We ran r2SCAN on an O atom (bonded to 3 Ga; 3.64 Å from the defect) at interstitial H (charge +1; as a hydroxyl; nearest metals Ga at 2.4 Å, Ga at 2.5 Å, Ga at 2.5 Å, Ga at 2.6 Å and Ga at 3.0 Å) in Ga<sub>2</sub>O<sub>3</sub> (amorphous) (remark: such values missed their lab check; a learned potential made the glass) and found that its quadrupole coupling C_Q of ¹⁷O is 5.42 MHz and its field-gradient asymmetry η is 0.48.
We ran HSE06 on r2SCAN geometries on an O atom (bonded to 1 In, 1 Ga and 1 Zn; 3.34 Å from the defect) at an O vacancy (charge 0; the missing O was bonded to 2 In, 1 Ga and 1 Zn; nearest metals Ga at 1.6 Å, In at 1.9 Å, Zn at 2.3 Å, In at 2.7 Å and Ga at 3.0 Å) in amorphous InGaZnO_x (In/Ga/Zn molar ratio 1/1/2) (remark: such values missed their lab check; a learned potential made the glass; includes a lasting rearrangement of the glass) and found that its quadrupole coupling C_Q of ¹⁷O is 5.85 MHz.
We ran r2SCAN on an O atom (bonded to 1 Ga and 3 Zn; 3.25 Å from the defect) at an O vacancy holding one H (charge +1; as H on metal; the missing O was bonded to 4 Zn; nearest metals Zn at 1.8 Å, Zn at 2.1 Å, Zn at 2.7 Å, Zn at 2.8 Å and Ga at 3.5 Å) in amorphous InGaZnO_x (In/Ga/Zn molar ratio 1/3/6) (remark: such values missed their lab check; a learned potential made the glass) and found that its quadrupole coupling C_Q of ¹⁷O is 1.58 MHz and its field-gradient asymmetry η is 0.51.
We ran HSE06 on r2SCAN geometries on an O atom (bonded to 1 In and 3 Zn; 2.64 Å from the defect) at an O vacancy (charge 0; the missing O was bonded to 2 In and 2 Zn; nearest metals In at 1.4 Å, Zn at 1.7 Å, In at 2.6 Å, Zn at 2.7 Å and Zn at 3.0 Å) in amorphous In-Zn oxide (In:Zn = 1:1) (remark: such values missed their lab check; a learned potential made the glass; it may ionize in a larger cell) and found that its quadrupole coupling C_Q of ¹⁷O is -2.08 MHz.
When an O atom (bonded to 2 Ga and 1 Zn; 2.47 Å from the defect) at interstitial H (charge +1; as a hydroxyl; nearest metals Ga at 2.5 Å, Ga at 2.6 Å, Ga at 2.6 Å, Zn at 2.7 Å and In at 2.8 Å) in amorphous InGaZnO_x (In/Ga/Zn molar ratio 2/3/1) is calculated with r2SCAN (remark: such values missed their lab check; a learned potential made the glass), the quadrupole coupling C_Q of ¹⁷O is 5.84 MHz and the field-gradient asymmetry η is 0.18.
We ran HSE06 on r2SCAN geometries on an O atom (bonded to 1 In and 2 Zn; 3.36 Å from the defect) at interstitial H (charge +1; as a hydroxyl; nearest metals Zn at 2.4 Å, In at 2.6 Å, Zn at 2.8 Å, Ga at 3.2 Å and Ga at 3.4 Å) in amorphous In-Ga-Zn oxide (In:Ga:Zn = 3:2:1) (remark: such values missed their lab check; a learned potential made the glass) and found that its quadrupole coupling C_Q of ¹⁷O is 3.62 MHz.
When an O atom (bonded to 2 In and 2 Zn; 3.94 Å from the defect) at an O vacancy holding two H (charge +2; as one H on metal and a hydroxyl; the missing O was bonded to 2 In, 1 Ga and 1 Zn; nearest metals In at 2.2 Å, Zn at 2.2 Å, In at 2.3 Å, Ga at 2.3 Å and In at 3.4 Å) in amorphous InGaZnO_x (In/Ga/Zn molar ratio 5/1/3) is calculated with LAK on r2SCAN geometries (remark: such values missed their lab check; a learned potential made the glass), the quadrupole coupling C_Q of ¹⁷O is -2.07 MHz.
When an O atom (bonded to 1 In and 2 Ga; 3.01 Å from the defect) at an O vacancy holding one H (charge +1; as H on metal; the missing O was bonded to 4 Ga; nearest metals Ga at 1.9 Å, Ga at 2.1 Å, Ga at 2.5 Å, Ga at 2.7 Å and Ga at 3.0 Å) in amorphous In-Ga-O with In:Ga = 1:5 is calculated with r2SCAN (remark: such values missed their lab check; a learned potential made the glass; the structure isn't a minimum in HSE06; includes a lasting rearrangement of the glass), the quadrupole coupling C_Q of ¹⁷O is 5.34 MHz and the field-gradient asymmetry η is 0.58.
When an O atom (bonded to 1 In and 2 Ga; 3.65 Å from the defect) at an O vacancy (charge 0; the missing O was bonded to 1 In and 2 Ga; nearest metals Ga at 1.4 Å, Ga at 1.5 Å, In at 3.3 Å, In at 3.4 Å and Ga at 3.5 Å) in amorphous InGaZnO_x (In/Ga/Zn molar ratio 1/2/1) is calculated with r2SCAN (remark: such values missed their lab check; a learned potential made the glass; includes a lasting rearrangement of the glass; the sign means little, as η is near 1), the quadrupole coupling C_Q of ¹⁷O is -5.28 MHz and the field-gradient asymmetry η is 0.99.
When an O atom (bonded to 4 Zn; 3.47 Å from the defect) at interstitial H (charge -1; as H on metal; nearest metals Zn at 1.6 Å, Zn at 1.7 Å, Zn at 2.8 Å, Zn at 3.1 Å and Zn at 3.2 Å) in amorphous In-Zn oxide (In:Zn = 1:3) is calculated with r2SCAN (remark: such values missed their lab check; a learned potential made the glass; usually not the lowest form at this charge; includes a lasting rearrangement of the glass), the quadrupole coupling C_Q of ¹⁷O is -2.26 MHz and the field-gradient asymmetry η is 0.24.
When an O atom (bonded to 2 In and 1 Ga; 3.19 Å from the defect) at interstitial H (charge -1; as H on metal; nearest metals Ga at 1.6 Å, In at 2.0 Å, Ga at 2.7 Å, In at 2.7 Å and Ga at 3.3 Å) in amorphous In-Ga-O with In:Ga = 1:1 is calculated with r2SCAN (remark: such values missed their lab check; a learned potential made the glass; usually not the lowest form at this charge), the quadrupole coupling C_Q of ¹⁷O is 5.15 MHz and the field-gradient asymmetry η is 0.61.
We ran LAK on r2SCAN geometries on an O atom (bonded to 3 In; 3.55 Å from the defect) at an O vacancy holding two H (charge +2; as one H on metal and a hydroxyl; the missing O was bonded to 3 Ga; nearest metals Ga at 1.8 Å, Ga at 2.3 Å, Ga at 2.7 Å, Ga at 3.0 Å and Ga at 3.0 Å) in amorphous In-Ga-O with In:Ga = 1:2 (remark: such values missed their lab check; a learned potential made the glass) and found that its quadrupole coupling C_Q of ¹⁷O is 5.31 MHz.
We ran LAK on r2SCAN geometries on an O atom (neighbours Ga at 1.88 Å (which has 5 O), In at 2.07 Å (5 O), In at 2.22 Å (6 O); 3.53 Å from the defect) at an O vacancy (charge +2; the missing O was bonded to 2 In and 1 Ga; nearest metals Ga at 2.6 Å, In at 2.6 Å, In at 2.8 Å, In at 3.2 Å and In at 3.4 Å) in amorphous In-Ga oxide (In:Ga = 2:1) (remark: such values missed their lab check; a learned potential made the glass; includes a lasting rearrangement of the glass) and found that its quadrupole coupling C_Q of ¹⁷O is 4.30 MHz and its field-gradient asymmetry η is 0.56.
When an O atom (bonded to 2 Ga at 1.80 to 1.81 Å) in amorphous Ga-Zn-O with Ga:Zn = 2:1 (defect-free quenched configuration #3) is calculated with LAK on r2SCAN geometries (remark: such values missed their lab check; a learned potential made the glass), the quadrupole coupling C_Q of ¹⁷O is -6.15 MHz.
We ran LAK on r2SCAN geometries on an O atom (bonded to 3 In and 1 Ga at 1.88 to 2.33 Å) in amorphous In-Ga-O with In:Ga = 3:1 (defect-free quenched configuration #7) (remark: such values missed their lab check; a learned potential made the glass) and found that its quadrupole coupling C_Q of ¹⁷O is 2.63 MHz.
We ran LAK on r2SCAN geometries on an O atom (bonded to 1 Ga and 3 Zn; 2.68 Å from the defect) at an O vacancy (charge 0; the missing O was bonded to 1 Ga and 3 Zn; nearest metals Zn at 1.4 Å, Ga at 1.7 Å, Zn at 2.5 Å, Zn at 2.7 Å and Zn at 2.8 Å) in amorphous Ga-Zn-O with Ga:Zn = 1:2 (remark: such values missed their lab check; a learned potential made the glass) and found that its quadrupole coupling C_Q of ¹⁷O is -1.22 MHz.
When an O atom (bonded to 4 Zn; to 5 Zn without the defect; 3.18 Å from the defect) at an O vacancy holding one H (charge +1; as H on metal; the missing O was bonded to 1 Ga and 2 Zn; nearest metals Zn at 1.7 Å, Zn at 1.9 Å, Ga at 2.4 Å, Zn at 2.8 Å and Zn at 2.8 Å) in amorphous Ga-Zn-O with Ga:Zn = 1:5 is calculated with HSE06 on r2SCAN geometries (remark: such values missed their lab check; a learned potential made the glass), the quadrupole coupling C_Q of ¹⁷O is 4.55 MHz.
We ran LAK on r2SCAN geometries on an O atom (bonded to 3 Ga; 3.35 Å from the defect) at interstitial H (charge +1; as a hydroxyl; nearest metals Ga at 2.4 Å, Ga at 2.5 Å, Ga at 2.9 Å, Ga at 3.1 Å and Zn at 3.3 Å) in amorphous Ga-Zn-O with Ga:Zn = 5:1 (remark: such values missed their lab check; a learned potential made the glass; the sign means little, as η is near 1) and found that its quadrupole coupling C_Q of ¹⁷O is 3.97 MHz.
When an O atom (bonded to 1 In and 3 Zn; 2.63 Å from the defect) at an O vacancy with one H 3.3 Å away (charge -1; as H on metal; the missing O was bonded to 3 In and 1 Zn; the metals nearest to the vacant site are In at 1.8 Å, In at 1.9 Å, In at 2.0 Å, In at 3.4 Å and In at 3.5 Å) in amorphous In-Zn oxide (In:Zn = 2:1) is calculated with HSE06 on r2SCAN geometries (remark: such values missed their lab check; a learned potential made the glass; metals trap two of the electrons, and in HSE06 such forms are almost never as stable as charge +1), the quadrupole coupling C_Q of ¹⁷O is 1.85 MHz.
We ran r2SCAN on an O atom (bonded to 2 In and 1 Zn; to 3 In and 1 Zn without the defect; 3.92 Å from the defect) at an O vacancy (charge +2; the missing O was bonded to 2 In and 1 Ga; nearest metals In at 2.0 Å, Ga at 2.1 Å, Ga at 2.5 Å, In at 2.7 Å and Ga at 3.3 Å) in a-InGaZnO<sub>4</sub> cooled at a rate of 3 × 10¹² K/s (remark: such values missed their lab check; a learned potential made the glass; the sign means little, as η is near 1) and found that its quadrupole coupling C_Q of ¹⁷O is -3.32 MHz and its field-gradient asymmetry η is 0.95.
We ran LAK on r2SCAN geometries on an O atom (bonded to 2 In, 1 Ga and 1 Zn; 3.23 Å from the defect) at interstitial H (charge +1; as a hydroxyl; nearest metals Zn at 2.5 Å, Zn at 2.6 Å, In at 2.8 Å, In at 2.8 Å and In at 3.2 Å) in amorphous InGaZnO_x (In/Ga/Zn molar ratio 2/1/2) (remark: such values missed their lab check; a learned potential made the glass; includes a lasting rearrangement of the glass) and found that its quadrupole coupling C_Q of ¹⁷O is -3.21 MHz.
When an O atom (bonded to 1 In, 1 Ga and 2 Zn; 3.88 Å from the defect) at interstitial H (charge +1; as a hydroxyl; nearest metals Ga at 2.4 Å, Zn at 2.5 Å, In at 2.6 Å, In at 2.8 Å and Zn at 3.4 Å) in amorphous In-Ga-Zn oxide (In:Ga:Zn = 1:4:1) is calculated with HSE06 on r2SCAN geometries (remark: such values missed their lab check; a learned potential made the glass), the quadrupole coupling C_Q of ¹⁷O is 4.21 MHz.
We ran LAK on r2SCAN geometries on an O atom (neighbours Zn at 1.91 Å (which has 4 O), Zn at 1.98 Å (5 O), Zn at 2.05 Å (5 O), In at 2.21 Å (6 O); 3.62 Å from the defect) at an O vacancy holding two H (charge 0; as two H on metals; the missing O was bonded to 2 In and 2 Zn; nearest metals Zn at 1.9 Å, In at 2.2 Å, In at 2.5 Å, Zn at 2.7 Å and Zn at 3.6 Å) in amorphous In-Zn-O with In:Zn = 1:5 (remark: such values missed their lab check; a learned potential made the glass) and found that its quadrupole coupling C_Q of ¹⁷O is -2.58 MHz and its field-gradient asymmetry η is 0.52.
When an O atom (bonded to 3 In and 1 Zn; 3.16 Å from the defect) at interstitial H (charge -1; as H on metal; nearest metals Zn at 1.6 Å, In at 2.3 Å, In at 2.6 Å, Zn at 3.7 Å and Ga at 3.7 Å) in amorphous In-Ga-Zn oxide (In:Ga:Zn = 3:1:1) is calculated with LAK on r2SCAN geometries (remark: such values missed their lab check; a learned potential made the glass; usually not the lowest form at this charge; includes a lasting rearrangement of the glass), the quadrupole coupling C_Q of ¹⁷O is 0.89 MHz.